Calculated properties

* hexagonal SrAl3 intermetallic (P63/mmc, no. 194): r2SCAN meta-GGA shear elastic modulus 35 GPa, Young's modulus (Y) 88 GPa
* Ca2LaCu6 (P6/mmm): r2SCAN meta-GGA shear elastic modulus 21 GPa, Young's modulus (Y) 57 GPa